First-principles data

According to r²SCAN+rVV10, La4C2S (space group C2/m) has an ωp of 2.52 eV, a vF,rms of 4.24 ×10⁵ m/s, a ρ0λ product of 35.1 ×10⁻¹⁶ Ω m², an ωp,min of 1.24 eV, a maximum plasma frequency of 3.22 eV and a product of resistivity and electron mean free path along the most favourable axis of 22.2 ×10⁻¹⁶ Ω m².
At the r²SCAN+rVV10 level, P-43m Cu3TaTe4(100) on P4/nmm LaSF(001) shows a work of separation per unit area of 0.66 J/m² and an interface dipole of 0.04 eV.
According to r²SCAN, a neutral vacant Ti site in TiPd2 (space group #139) (Ti-rich limit) has an unrelaxed defect formation energy of 3.56 eV.
According to r²SCAN+rVV10, RbAcHgSe3 (space group P21/m) has a main component Vzz of the EFG tensor at Hg of 14.9 ×10²¹ V/m² and an EFG asymmetry (Hg) of 0.27.